HSE06 on r2SCAN geometries gives an In atom (neighbours O at 2.06, 2.10, 2.13, 2.16 and 2.33 Å; nearest metal Zn at 2.98 Å; 4.39 Å from the defect) at an O vacancy holding one H (charge 0; as H on metal; the missing O was bonded to 1 In, 1 Ga and 1 Zn; nearest metals Ga at 1.7 Å, Zn at 1.9 Å, Zn at 2.9 Å, In at 3.1 Å and In at 3.6 Å) in amorphous InGaZnO4 of low density (5.24 g/cm³) (remark: not checked against measurements; a learned potential made the glass; it may ionize in a larger cell; this method's Ga and In couplings were 30 to 70% too small in two measured radicals; the isotropic part lacks core polarization) an isotropic hyperfine parameter a for In-115 of 357 MHz, a smallest-magnitude eigenvalue of the In-115 hyperfine matrix of 352 MHz, a ¹¹⁵In hyperfine interaction along the principal axis of second-strongest coupling of 353 MHz and a ¹¹⁵In hyperfine coupling tensor principal component (largest in magnitude) of 366 MHz.
r2SCAN with HSE06 band edges gives a nickel atom occupying a zinc lattice site (Ni_Zn) in sphalerite ZnSe (remark: less sure for a partly filled d or f shell; the host's gap may be too narrow; this method missed its lab check) a (+1/0) thermodynamic transition level above the valence band edge of 0.27 eV, a (+1/0) thermodynamic transition level below the conduction band edge of 2.15 eV, a (0/-1) thermodynamic transition level above the valence band edge of 1.84 eV and a (0/-1) thermodynamic transition level below the conduction band edge of 0.58 eV. Experimentally, ZnSe (F-43m) has a defect level above the valence band of 0.16 eV (for Ni, single donor (0/+)) and a defect level above the valence band of 1.85 eV (for Ni, acceptor (-/0), substitutional on cation site).
DD-r2SCAN gives Sc on Si's site in β-Si3N4 (P63/m) (in its lowest form at each charge) (remark: not checked against measurements) a relaxation volume in charge state -1 with the Fermi level at the valence band maximum of 12.0 Å3, a ΔV_rel (q = -1, E_F = E_C) of 9.7 Å3, a slope of defect formation energy vs. (001) biaxial tensile strain, charge state -1, Fermi level at VBM of -254 meV/%, a lowest slope of formation energy vs. tensile strain among defect orientations, uniaxial stress along [100], charge -1, Fermi level at the valence band maximum of -127 meV/% and a strain coefficient of the formation energy (tension positive) for uniaxial loading along [100] with free lateral relaxation, most positive over orientations, charge -1, Fermi level at E_V of -34 meV/%.
rev-vdW-DF2 predicts that N(CH₃)₂ adlayer on the Ni/Si-terminated NiSi(111) surface (1.16 nm² cell) (remark: not checked against measurements; the surface itself rearranges; a forced packing, past saturation) has an adlayer energy of formation normalized per adsorbate, 6.0 adsorbates per nm², reference gases CH₄, NH₃ and H₂ of 1.59 eV and an adlayer energy of formation normalized per adsorbate, 6.9 adsorbates per nm², reference gases CH₄, NH₃ and H₂ of 2.06 eV.
r2SCAN predicts that a carbon atom occupying an oxygen lattice site next to a fluorine atom occupying an oxygen lattice site (C_O–F_O) in bixbyite In₂O₃ (Ia-3) (charge +1, atom: C with 1 O at 1.57 Å and 3 In at 2.11 to 2.21 Å, part of the defect) has a QTAIM atomic charge of C in the ground state of -0.70 e.
r2SCAN gives the recoil ejection of SiF3 from the surface of Si(111), with one H on each top Si atom, then modified (added HF: 5.2 per nm²) (kick along the outward normal to the group SiF3 as a whole, which has 1 Si-Si bond to the surface and whose Si lies 1.13 Å below the highest atom, 1.15 nm² cell at 0 K) (remark: this method missed its lab check on differences between elements' cohesive energies) an energy to remove a neutral SiF₃ fragment to infinity without any relaxation of 3.37 eV.
RPBE//r2SCAN+rVV10 predicts that initially bare α-Al2O3(0001), after replacing 5.1 O per nm² by 2 Cl each (1.37 nm² cell) (remark: a rebuilt layer, which a real surface needn't reach) has a change in vacuum level on surface modification, aligned to the potential in the slab interior of 3.19 eV.
ωB97M-V/SMD//B3LYP-D4 predicts that the reaction NH₃ + Si(OH)₃(SiH₃) → Si(OH)₃(NH₂) + SiH₄ in aqueous solution (undissociated molecules at 1 mol/L in pure water, no explicit solvent) (remark: checked against only a few measurements) has a change in Gibbs energy on reaction at 25 °C of -85.2 kJ/mol and a reaction energy (electronic, no ZPE or thermal corrections) of -79.1 kJ/mol.
optB88-vdW//rev-vdW-DF2 predicts that dissociation of adsorbed MoO(OH)Br₂ into MoO₂Br₂* and H* on Si-terminated t-MoSi₂(112) (tetragonal) (remark: the same calculation in rev-vdW-DF2 missed its lab check; the surface itself rearranges; the saddle is mainly another motion than the bond's breaking; further bonds break past the saddle) has an E_a from the adsorbed reactant of 1.15 eV.
rev-vdW-DF2 predicts that the band of the O-H stretch of OH bonded to Hf and Si (one mode per cell) at the reacting site before the step Hf-O-H* + ZrCl4 → Hf-O-ZrCl3* + HCl (earlier: HfCl4 binds at O-H and loses Cl as HCl, then H2O replaces the grafted group's Cl with OH, releasing HCl (three times)) on (101)-oriented alpha-cristobalite SiO₂ with 4.9 Q3 Si-OH surface sites per nm² (1.6 nm² cell) (remark: such values missed their lab check in r2SCAN+rVV10) has an ω_harm of 3574 1/cm.
HSE06 gives interstitial H next to interstitial N in monoclinic HfO2 (P21/c) (net spin 0 μB at charge +2 and 1 μB at charge +1, in a metastable form at charge +1) (remark: one charge is never the lowest (negative U); from an extrapolated curve; such barriers missed their lab check, and real ones can be far lower) a classical electron capture barrier at charge +2 from the configuration coordinate diagram of 0.02 eV and a Marcus barrier for electron capture in charge state +2 of 0.03 eV.
LC-ωPBE-D3(BJ)/SMD//B3LYP-D4 predicts that the aqueous cleavage of the Ge-S bond of Ge(OH)3-SGeH3 (a cluster model of sulfur-passivated germanium) by HF (3 further explicit waters, etchant at 1 mol/L, associative path) (remark: this method missed its lab check) has a ΔG of the reactant complex vs. separated reactants (25 °C) of 29.3 kJ/mol, a free energy of the Ge–F bond-forming transition state TS1 relative to the isolated reactants at 25 °C of 71.7 kJ/mol, a ΔG_IM relative to the sum of the isolated reactants (adduct intermediate, T = 25 °C) of 16.1 kJ/mol, a Gibbs free energy ΔG at 25 °C of the second transition state, involving cleavage of the Ge–S bond and 2 hydrogen transfers, referenced to infinitely separated reactants of 79.7 kJ/mol and a G(product complex) − G(separated reactants) at 25 °C of 33.9 kJ/mol.
PBE0-D3(BJ)//ωB97X-D3(BJ) gives the pre-reaction complex of the gas-phase reaction Si(OCH₃)₃(CH₂CH₂CH₃) + Si(OH)₂(OSiH₃)₂ → Si(OCH₃)₂(CH₂CH₂CH₃)(OSi(OH)(OSiH₃)₂) + CH₃OH (singlet; second reactant: a molecular model of a geminal silanol; surface modeled: silica) (remark: not checked against measurements) a ΔH(298 K) relative to separated reactants of -49.9 kJ/mol.
r2SCAN predicts that a freestanding 0.82-nm-diameter nanowire oriented along the [100] direction of RhAl (Pm-3m) (12 atoms per repeat, as Al6Rh6) has a Fermi-level DOS per atom of 0.463 states/(eV atom).
ωB97M-V//ωB97X-D3(BJ) gives bond scission in a free CrO₂Cl(NH₂) molecule to form CrO₂Cl and NH₂ (remark: not checked against measurements; unsure, as CCSD(T) disagrees; the double hybrid and the other functionals disagree) a bond dissociation energy D_0 of 2.70 eV.
rev-vdW-DF2 predicts that Ti(CH3C(CH2)CH3)(CH3)Cl2 adsorbed on Al-terminated Al3Ti(110) has a net Bader charge of the adsorbate of -2.35 e, an adsorption-induced work function change at a coverage of one adsorbate per 1.4 nm² of -0.03 eV and a highest unscaled harmonic adsorbate frequency ω_max of 3003 1/cm.
B2GP-PLYP-D3(BJ)//ωB97X-D3(BJ) gives gaseous GeMe3Cl (name: chlorotrimethylgermane) (remark: not checked against measurements; the ion is at best metastable) a negative-ion vertical detachment energy (ion made up of loosely held fragments) of 3.33 eV.
RPBE//rev-vdW-DF2 gives CH₃C(C)CH on the mixed aluminum/nickel-terminated NiAl (110) surface (remark: the same calculation in rev-vdW-DF2 missed its lab check) an energy of formation from CH₄(g) and H₂(g) of 6.13 eV.
r2SCAN gives GaAs (F-43m) (in tension along [210], other stresses relaxed) a transverse strain ε_[001] under an applied tensile strain of 1% of -0.4 %, a transverse strain ε_[001] under an applied tensile strain of 2.5% of -0.9 %, a transverse strain ε_[001] under an applied tensile strain of 5% of -1.8 %, a transverse strain ε_[001] under an applied tensile strain of 7.5% of -2.8 %, a transverse strain ε_[001] under an applied tensile strain of 10% of -3.8 % and a transverse strain ε_[001] under an applied tensile strain of 12.5% of -4.8 %.
r2SCAN+rVV10 gives (2,4-dimethylpentadienyl)(ethylcyclopentadienyl)ruthenium adsorbed on a full inhibitor layer of trimethoxy(propyl)silane (bound by Si(nPr)(OMe)3 → SiC6H15O3* + ½ H2; 1.9 per nm²) on clean Ru(0001) (1.57 nm² cell) (remark: not checked against measurements) an E_ads of the molecule (negative = bound) of -0.76 eV.
PBEsol on rescaled r2SCAN geometries gives H trapped at a vacancy of C in HfC (Fm-3m) (remark: not checked against measurements) a common logarithm of the vacancy content per matrix atom that puts half of the H in H–vacancy complexes at 100 °C of -24.3, a common logarithm of the vacancy content per matrix atom that puts half of the H in H–vacancy complexes at 400 °C of -13.4 and a common logarithm of the vacancy content per matrix atom that puts half of the H in H–vacancy complexes at 800 °C of -8.4.
HSE06 predicts that a bismuth atom occupying a zinc lattice site (Bi_Zn) in wurtzite ZnO (in its lowest form at each charge) (remark: not checked against measurements) has a change in charged-state formation energy at E_F = VBM, q = +3, hydrostatic ΔV/V = -1.5% of 310 meV, a change in charged-state formation energy at E_F = VBM, q = +3, hydrostatic ΔV/V = +1.5% of -308 meV, an E_form(ε_biax = +2%) − E_form(ε_biax = 0), (001) plane, q = +3, E_F = E_V of -644 meV, a ΔE^f (q = +3, E_F = E_v, σ ∥ [100], ε = -1%) of 137 meV and a ΔE^f (q = +3, E_F = E_v, σ ∥ [100], ε = +1%) of -42 meV.
LDA predicts that polar orthorhombic Hf₀.₅Zr₀.₅O₂ (space group Pca2_1) with 3.12% of the cations replaced by La and 3.12% by Ta (stress-free, one quasi-random Hf15Zr15LaTaO64 cell, lowest unconstrained path found for polarization reversal in 32 formula units) (remark: not checked against measurements) has a polarization reversal barrier of 41.8 meV per formula unit.
harmonic transition-state theory on optB88-vdW//rev-vdW-DF2 predicts that the surface step MoO₂Cl₂* + SiH₃* → MoO₂Cl* + SiH₃Cl* on the silicon-terminated (110) face of Mo₃Si (remark: the same calculation in rev-vdW-DF2 missed its lab check on barriers) has a 200 °C forward rate constant per site at unit coverages, log10(k/s⁻¹) of 3.6, a 300 °C forward rate constant per site at unit coverages, log10(k/s⁻¹) of 5.2, a 400 °C forward rate constant per site at unit coverages, log10(k/s⁻¹) of 6.4 and a common logarithm of the rate constant of the back reaction in s⁻¹ per site, at 300 °C and unit coverages of 2.9.
HSE06 gives an aluminum atom occupying a tin lattice site next to an oxygen vacancy (Al_Sn–V_O) in rutile SnO₂ (in its lowest form at each charge) (remark: the supercell may bias an open shell's anisotropy; not checked against measurements) a slope of defect formation energy vs. (001) biaxial tensile strain, charge state +2, Fermi level at VBM of 80 meV/%, a lowest slope of formation energy vs. tensile strain among defect orientations, uniaxial stress along [100], charge +2, Fermi level at the valence band maximum of 15 meV/% and a strain coefficient of the formation energy (tension positive) for uniaxial loading along [100] with free lateral relaxation, most positive over orientations, charge +2, Fermi level at E_V of 19 meV/%.
r2SCAN+rVV10 gives a Co self-adatom on Co(0001) in the presence of 0.25 ML S (remark: this method missed its lab check on metal adatoms; the added element's arrangement is assumed) an energy of adsorption from the free atom (negative for stable adsorption) of -4.557 eV.
harmonic transition-state theory on rev-vdW-DF2 predicts that the reaction CH2OH* → HCHO* + H* on Al-terminated Al3Ta(110) (remark: this method missed its lab check on barriers; a lower minimum than the products' lies just after the saddle) has a common logarithm of the rate constant of the back reaction in s⁻¹ per site, at 300 °C and unit coverages of 8.2.
r2SCAN+rVV10 gives MoCl5 adsorbed on a full inhibitor layer of C6H6 (bound by C6H6 → C6H5* + ½ H2; 2.6 per nm²), less one molecule per cell, on clean Mo(110) (1.54 nm² cell) (remark: not checked against measurements) an E_ads of the molecule (negative = bound) of -6.58 eV.
r2SCAN-D4/SMD//B3LYP-D4 gives the aqueous cleavage of the Sn-O bond of Sn(CH3)(OH)2-OSn(OH)2CH3 (a cluster model of a tin-oxo resist) by HF2⁻ with NH4⁺ (3 further explicit waters, etchant at 1 mol/L, its parts already together, a path on which the metal first binds the new group) (remark: this method missed its lab check; includes the metal's uptake of water; the metal may hold too few waters; forms with a further bridge, which can be much lower, were left out) a ΔG of the reactant complex vs. separated reactants (25 °C) of -13.0 kJ/mol, a free energy of the Sn–F bond-forming transition state TS1 relative to the isolated reactants at 25 °C of 0.0 kJ/mol, a ΔG(INT1) at 25 °C relative to separated reactants (scissile bond intact, incoming non-water ligand coordinated to the metal) of -47.3 kJ/mol, a Gibbs free energy of TS2 (Sn–F bond formation) relative to the separated reactants at 25 °C of -5.5 kJ/mol, a ΔG(IM2) relative to isolated reactants (bond unbroken, new metal-bound group other than H₂O, T = 25 °C) of -44.0 kJ/mol and a Gibbs energy ΔG of transition state 3 (involving 2 hydrogen transfers) at 25 °C referenced to the reactants at infinite separation of -26.3 kJ/mol.
PBEsol predicts that the A step (close-packed, with a square microfacet) on the N-ended (111) surface of TiN (Fm-3m) (unreconstructed, one layer high, from the vicinal (223) surface with terraces 12.0 Å wide, second lowest-energy edge termination in PBEsol at midway chemical potentials, whose least coordinated atom is Ti with 3 neighbours, with 1.3 fewer N atoms per period than the crystal and its terraces would have) (remark: the same calculation in r2SCAN+rVV10 missed its lab check; the unreconstructed terrace may be unstable against steps) has a step formation energy per period at chemical potentials midway between the elemental limits of -886 meV, a step formation energy β per unit length (chemical potentials halfway between the elemental limits) of -297.4 meV/Å, a step energy per repeat unit under Ti-rich conditions (Δμ_Ti = 0 relative to elemental Ti) of -3477 meV and a step energy per repeat unit under N-rich conditions (Δμ_N = 0 relative to elemental N) of 1706 meV.
binary-encounter-Bethe (BEB) theory on Hartree-Fock orbitals with an ωB97M-V threshold predicts that gaseous Ir(O2CH)3 (name: tris(formato)iridium) (remark: not checked against measurements; Hartree-Fock's electronic state may differ from DFT's) has an electron-impact TICS at 10 eV of 0.102 Å², an electron-impact TICS at 12 eV of 0.314 Å², an electron-impact TICS at 15 eV of 1.23 Å², an electron-impact TICS at 20 eV of 4.01 Å², an electron-impact TICS at 30 eV of 9.53 Å² and an electron-impact TICS at 50 eV of 15.1 Å².
r2SCAN+rVV10 with HSE06 band edges predicts that a carbon atom occupying a sulfur lattice site (C_S) in wurtzite CdS (remark: a charge may not be stable) has a (-1/-2) thermodynamic transition level above the valence band edge of 2.05 eV and a (-1/-2) thermodynamic transition level below the conduction band edge of 0.18 eV.